Simulation summary

| Compound | Symmetry | Theory | Remark | Visible light transmittance of a 10 nm metal film (DMFT) [%] | Paramagnetic gap from the DMFT optics calculation [eV] | DMFT optical conductivity integrated up to 0.5 eV, normalized to the band-structure value [%] | α_DMFT(λ = 5000 nm) [per μm] | Reflectivity at 5000 nm (DMFT) [%] | Solar absorptance α_s of a planar surface (DMFT) [%] |
|---|---|---|---|---|---|---|---|---|---|
| MnFe₂Co₃ | P4/mmm, tetragonal | r²SCAN+DMFT at 600 K with a fixed double counting | - | 19 | 0.0 | 47 | 30.9 | 85 | 29.3 |
| filled skutterudite NdFe₄Sb₁₂ | - | r²SCAN+DMFT at 600 K with no U on the anions and a fixed double counting | 4f levels left out | 11 | 0.0 | 79 | 8.8 | 60 | 42.6 |
| Zr₂Co₂In | P4/mbm, tetragonal | r²SCAN+DMFT at 600 K with a fixed double counting | - | 21 | 0.0 | 92 | 32.1 | 86 | 40.6 |
| Mn₅Ga₃ | P6₃/mcm, hexagonal | r²SCAN+DMFT at 600 K with a fixed double counting | - | 26 | 0.0 | 65 | 20.4 | 78 | 46 |